tetragonal Fe₅CoRh₂ (space group I4/mmm, #139) was studied in PBEsol, where its magnetic moment equals 2.23 μB/atom.
O substituting for N in H4MnAs3NS6 (space group R3) (1 in 4) was studied in PBEsol, where its substitution energy equals 1.34 eV.
Within r2SCAN+rVV10, monoclinic Ba₄Co₃NiGa₈ (space group Cm, #8) is found to have a density of states within about 0.4 eV of the Fermi level of 0.698 states/eV per atom.
Within r2SCAN, tetragonal Hf₂MoPb (space group P4/mmm, #123) is found to have a density of states within about 0.4 eV of the Fermi level of 0.458 states/eV per atom.
The (100) facet of orthorhombic Ag₃CuIn (space group Pnma, #62) (7.0 Å film) was studied in HSE06, where its work function equals 4.02 eV.
The (101̄1) facet of trigonal Mg₂ScPd₂ (space group P3̄m1, #164) (12.7 Å film) was studied in TM (remark: doubtful: it includes the strain energy of another functional's geometry), where its surface energy equals 1.28 J/m2.
The Si_N defect (site 1 of 3) in orthorhombic Mg₃CrN₄ (space group Pmn2₁, #31) (6.25% Si) was studied in HSE06, where its calculated gap between filled and empty levels equals 1.098 eV, its net spin moment of the cell equals 1 μB and its largest spin moment on one atom equals 0.984 μB.
Within MACE-MPA-0+D3(BJ) (machine-learned potential), monoclinic LuScH₂O₂Se₂ (space group Pm, #6) is found to have a volume of 14.6 Å³/atom.
The V_Rh⁰ defect in orthorhombic Ti₃Rh₂NiGaAl₂ (space group Amm2, #38) (27-atom cell) was studied in r2SCAN, where its density of states within about 0.4 eV of the Fermi level equals 0.605 states/eV per atom.
KBPO4F (space group Cc) was studied in PBEsol+D3(BJ), where its calculated widest gap near the Fermi level equals 6.235 eV and its calculated gap between filled and empty levels equals 6.235 eV.
Within PBEsol, Ti4Fe2As3 (space group Amm2) is found to have a density of states within about 0.2 eV of the Fermi level of 0.748 states/eV per atom, a spin polarisation near the Fermi level of -14.83 %, a shear modulus (Hill average) of 74.12 GPa, a Young's modulus (Hill average) of 193.8 GPa, a largest spin moment on one atom of 1.121 μB and a Poisson's ratio (Hill average) of 0.307.
Within BEEF-vdW, a two-dimensional structure of tetragonal Sr₂FeO₃Br (space group P4/nmm, #129) (2 layers) (remark: doubtful) is found to have a work function of 5.26 eV.
Within HSE06, monoclinic VSi₂O₆ (space group C2/c, #15) is found to have a largest spin moment on one atom of 0.829 μB.
Within r2SCAN+rVV10, Ga substituting for Pb (site 2 of 3) in Pb6CdTe7 (space group I4/mmm) (1 in 12) is found to have a substitution energy of 1.09 eV.
Within PBEsol, the (100) facet of tetragonal CeCuOTe (space group P4/nmm, #129) (4.0 Å film) is found to have a surface energy of 0.64 J/m2.
The (112̄0) facet of rhombohedral MgHg₂ZnTe₄ (space group R3m, #160) (6.8 Å film) was studied in PBEsol, where its surface energy equals 0.26 J/m2.
Ac2Cu2O5 (space group C2/m) was studied in HSE06, where its density of states within about 0.2 eV of the Fermi level equals 0.151 states/eV per atom.
CsLiCdSe2 (space group I-4m2) was studied in r2SCAN, where its shear modulus (Hill average) equals 14.91 GPa, its Young's modulus (Hill average) equals 37.17 GPa, its elastic constant C11 equals 54.83 GPa, its elastic constant C12 equals 9.83 GPa, its elastic constant C13 equals 14.16 GPa and its elastic constant C33 equals 36.30 GPa.
Within HSE06, a slab model of the (010) surface of FeCoSi (about 7 Å thick, with Zr for the outermost Co) is found to have a magnetic moment of 0.94 μB/atom.
Within r2SCAN, Ca2Zn3Ga4Si (space group C222) is found to have a lattice constant a of 5.815 Å, a lattice constant b of 5.822 Å and a lattice constant c of 10.99 Å.
Zn substituting for Ga (6-fold site) in Ni6Ga8Al (space group R-3) (1 in 16) was studied in HLE17, where its density of states within about 0.4 eV of the Fermi level equals 0.282 states/eV per atom.
Within optB86b-vdW, the Cd_Co defect (14-fold site) in antiperovskite Co₄N (12.5% Cd) is found to have a density of states within about 0.4 eV of the Fermi level of 1.168 states/eV per atom, a spin polarisation near the Fermi level of -48.27 %, a net spin moment of the cell of 6.475 μB and a largest spin moment on one atom of 1.712 μB.
Within r2SCAN, the Cr_Co defect in Heusler FeCo₂Ge (space group Fm3̄m, #225) (1 in 16) (remark: doubtful) is found to have a substitution energy of 0.91 eV.
A two-dimensional structure of monoclinic Sb₄STe₅ (space group C2/m, #12) (1 layer) was studied in PBEsol+D3(BJ), where its electron affinity equals 4.17 eV.